Calculations on CuHLiPd2 [P4/mmm, no. 123] with DFT (PBEsol) yield an electrical resistivity of a square nanowire 8 nm wide at room temperature of 23.8 micro-ohm cm. Calculations on Al3Li2Sn [P4/mmm, no. 123] with DFT (PBEsol) yield an electrical resistivity of a square nanowire 8 nm wide at room temperature of 10.6 micro-ohm cm. With DFT (PBEsol), we obtain for AlCa2Pt2 [Immm, no. 71] an electrical resistivity of a square nanowire 8 nm wide at room temperature of 12.5 micro-ohm cm. With DFT (PBEsol), we obtain for ordered Hf0.5Ti0.5Os [P4/mmm, no. 123] an electrical resistivity of a square nanowire 8 nm wide at room temperature of 24.8 micro-ohm cm. Calculations on BBaHRu [P4/nmm, no. 129] with DFT (PBEsol) yield an electrical resistivity of a square nanowire 8 nm wide at room temperature of 145.2 micro-ohm cm. Calculations on TcZr [Pm-3m, no. 221] with DFT (PBEsol) yield an electrical resistivity of a square nanowire 8 nm wide at room temperature of 14.8 micro-ohm cm. Calculations on Ag5InLi2 [P4/mmm, no. 123] with DFT (PBEsol) yield an electrical resistivity of a square nanowire 8 nm wide at room temperature of 13.8 micro-ohm cm. With DFT (PBEsol), we obtain for BaGeNi2 [P63/mmc, no. 194] an electrical resistivity of a square nanowire 8 nm wide at room temperature of 21.0 micro-ohm cm. Calculations on COSc2 [P4/mmm, no. 123] with DFT (PBEsol) yield an electrical resistivity of a square nanowire 8 nm wide at room temperature of 35.3 micro-ohm cm. With DFT (PBEsol), we obtain for ordered ThSb0.5As0.5 [R-3m, no. 166] an electrical resistivity of a square nanowire 8 nm wide at room temperature of 42.7 micro-ohm cm. Calculations on OsTa2Tc2Zr [Cmmm, no. 65] with DFT (PBEsol) yield an electrical resistivity of a square nanowire 8 nm wide at room temperature of 17.8 micro-ohm cm. Calculations on H3RhY [Pm-3m, no. 221] with DFT (PBEsol) yield an electrical resistivity of a square nanowire 8 nm wide at room temperature of 19.9 micro-ohm cm.